Computed values

NaCu2Ag3Cl6 in C2 was studied in DFT-LDA (remark: doubtful: it includes the strain energy of another functional's geometry), where its energy of mixing ΔE_mix (reference states: CuAgCl2 and NaAgCl2, both in space group P-4m2) equals -2.52 meV atom⁻¹.